r²SCAN predicts that Sc6Zn2Cd3Si [Amm2, orthorhombic] has an average DOS within approximately ±0.4 eV of the Fermi level of 0.696 states/eV per atom and a mixing energy relative to Sc6Zn5Si and Sc6Cd5Si in the Cmmm structure of 19.45 meV atom⁻¹.
HSE06+D3(BJ) gives a neutral interstitial hydrogen atom in TaPtSSe3 [P3m1, trigonal] (calculated in a cell of 24 atoms) an average DOS within approximately ±0.4 eV of the Fermi level of 0.252 states/eV per atom.
AM05 gives FeNi2GeO6 [R3, rhombohedral] an average DOS within approximately ±0.4 eV of the Fermi level of 0.516 states/eV per atom, a spin polarisation in the vicinity of the Fermi level of -12.90 % and a maximum local spin moment of 3.828 μ_B.
WC predicts that BaMgAg [Pnma] has an average DOS within approximately ±0.4 eV of the Fermi level of 0.683 states/eV per atom.
optB88-vdW gives Co3Ni5 [Cmmm, orthorhombic] an average DOS within approximately ±0.4 eV of the Fermi level of 1.285 states/eV per atom, a spin polarisation in the vicinity of the Fermi level of -68.29 % and a maximum local spin moment of 1.655 μ_B.
PBEsol gives a neutral Cu vacancy (14-fold site) in YCu6Ge2 [P4/mmm] (36-atom cell) an average DOS within approximately ±0.4 eV of the Fermi level of 0.341 states/eV per atom.
PBEsol predicts that Al substituting for Zn in RhZnSn [F-43m] (1 in 8) has an average DOS within approximately ±0.4 eV of the Fermi level of 0.461 states/eV per atom.
PBEsol predicts that indium at the palladium position (next to 4 Ca and 8 Pd) in CaTaPd6 [P4/mmm, tetragonal] (site fraction 1/24) (remark: doubtful) has an average DOS within approximately ±0.4 eV of the Fermi level of 0.178 states/eV per atom.
PBEsol predicts that neutral cobalt on the boron site in MgCoB [P4/nmm, tetragonal] (calculated in a cell of 24 atoms) has an average DOS within approximately ±0.4 eV of the Fermi level of 0.534 states/eV per atom, a spin polarisation in the vicinity of the Fermi level of -29.59 %, a net spin magnetisation per cell of 2.794 μ_B and a maximum local spin moment of 1.400 μ_B.
r²SCAN predicts that YScTe [P4/nmm, tetragonal] has an average DOS within approximately ±0.4 eV of the Fermi level of 0.790 states/eV per atom.
rVV10 predicts that a neutral Sn vacancy (site 2 of 2) in TaSn3S8 [P-3m1] (36-atom cell) has an average DOS within approximately ±0.4 eV of the Fermi level of 0.536 states/eV per atom.
rVV10 predicts that TaW3S5Se3 [Cm, monoclinic] has an average DOS within approximately ±0.4 eV of the Fermi level of 0.296 states/eV per atom.
PBEsol gives Sc4CoRh5Sn4 [Pm] an average DOS within approximately ±0.4 eV of the Fermi level of 0.483 states/eV per atom and a mixing energy relative to Sc2Rh3Sn2 and Sc2Co3Sn2 in the R3m structure of 4.878 meV atom⁻¹.
OFR2 gives palladium at the platinum position in Fe4Co2PtNi [P4/mmm, tetragonal] (site fraction 1/4) an average DOS within approximately ±0.4 eV of the Fermi level of 0.952 states/eV per atom, a spin polarisation in the vicinity of the Fermi level of -50.18 %, a net spin magnetisation per cell of 59.33 μ_B and a maximum local spin moment of 2.710 μ_B.
HSE12s predicts that platinum at the nickel position in PdNi2Ge4 [R-3m, rhombohedral] (site fraction 1/8) has an average DOS within approximately ±0.4 eV of the Fermi level of 0.271 states/eV per atom.
optB88-vdW gives arsenic at the selenium position (site 3 of 3) in Ta2PdSe6 [C2/m, monoclinic] (site fraction 1/30) an average DOS within approximately ±0.4 eV of the Fermi level of 0.229 states/eV per atom.
r²SCAN predicts that Ba5Rh2Au [Fmmm, orthorhombic] has an average DOS within approximately ±0.4 eV of the Fermi level of 0.648 states/eV per atom.
PBEsol predicts that titanium at the hafnium position (site 1 of 5) in ordered Hf3In0.75Ga0.25 [P4/mmm, tetragonal] (site fraction 1/24) has an average DOS within approximately ±0.4 eV of the Fermi level of 0.816 states/eV per atom.
PBEsol gives chromium at the rhodium position in B2 RhIn (site fraction 1/16) an average DOS within approximately ±0.4 eV of the Fermi level of 0.505 states/eV per atom, a spin polarisation in the vicinity of the Fermi level of 1.11 %, a net spin magnetisation per cell of 2.561 μ_B and a maximum local spin moment of 3.209 μ_B.
PBEsol gives Ba2TiNbO6 [P4/mmm, tetragonal] an average DOS within approximately ±0.4 eV of the Fermi level of 0.213 states/eV per atom.
r²SCAN predicts that Nb substituting for Sn (site 1 of 2) in SnSi3C2Ge2 [Pm] (1 in 4) has an average DOS within approximately ±0.4 eV of the Fermi level of 0.179 states/eV per atom.
PBEsol gives Ca3Mg2Au3 [P63/mcm, hexagonal] an average DOS within approximately ±0.4 eV of the Fermi level of 0.544 states/eV per atom.
rev-vdW-DF2 gives In7As5Sb2 [C2/m, monoclinic] an average DOS within approximately ±0.4 eV of the Fermi level of 0.516 states/eV per atom.
HSE12 gives a neutral niobium-site vacancy (next to 8 Nb) in TaNb8 [I4/mmm, tetragonal] (calculated in a cell of 27 atoms) an average DOS within approximately ±0.4 eV of the Fermi level of 1.025 states/eV per atom.
LDA predicts that gallium at the silicon position in A15 Nb3Si [Pm-3n, cubic] (site fraction 1/8) has an average DOS within approximately ±0.4 eV of the Fermi level of 1.100 states/eV per atom.
TM gives CaRhN [P42/mmc] an average DOS within approximately ±0.4 eV of the Fermi level of 0.422 states/eV per atom.
r²SCAN predicts that a neutral Cr-on-Al antisite (12-fold site) in Ta3CrAl2C2 [P3m1] (32-atom cell) has an average DOS within approximately ±0.4 eV of the Fermi level of 0.412 states/eV per atom, a spin polarisation in the vicinity of the Fermi level of 16.76 %, a net spin magnetisation per cell of 11.53 μ_B and a maximum local spin moment of 3.397 μ_B.
r²SCAN predicts that a neutral interstitial hydrogen atom in O3-NaTiS2 (calculated in a cell of 28 atoms) has an average DOS within approximately ±0.4 eV of the Fermi level of 0.519 states/eV per atom.
HISS predicts that Pt substituting for Au in Ta2AuAl [Immm] (1 in 9) has an average DOS within approximately ±0.4 eV of the Fermi level of 0.431 states/eV per atom.
LDA gives HfTa2Si2 [P4/mbm, tetragonal] an average DOS within approximately ±0.4 eV of the Fermi level of 0.307 states/eV per atom.
HLE17 predicts that Ta3NbW2Ru2 [Pmm2, orthorhombic] has an average DOS within approximately ±0.4 eV of the Fermi level of 0.595 states/eV per atom.
r2SCAN+D3(BJ)-ATM predicts that a neutral selenium-site vacancy (site 2 of 3) in TaSn4S7Se3 [P3m1, trigonal] (calculated in a cell of 45 atoms) has an average DOS within approximately ±0.4 eV of the Fermi level of 0.178 states/eV per atom.